Simulation summary

Crystal  System  Method  Remark  ⁶⁷Zn quadrupole coupling constant (C_Q) [MHz]  Electric-field-gradient (EFG) asymmetry η
amorphous ternary oxide containing gallium and zinc in a mole ratio of 1 to 5  Zn atom (with a share of the trapped electrons; neighbours O at 2.05, 2.07 and 2.21 Å; nearest metal Zn at 2.50 Å; 2.33 Å from the defect) at interstitial H (charge -1; as a hydroxyl; nearest metals Zn at 2.3 Å, Zn at 2.4 Å, Ga at 2.5 Å, Zn at 2.5 Å and Zn at 2.6 Å)  LAK on r2SCAN geometries  such values missed their lab check; a learned potential made the glass; it may ionize in a larger cell; metals trap two of the electrons, and in HSE06 such forms are almost never as stable as charge +1; includes a lasting rearrangement of the glass  22.2  0.78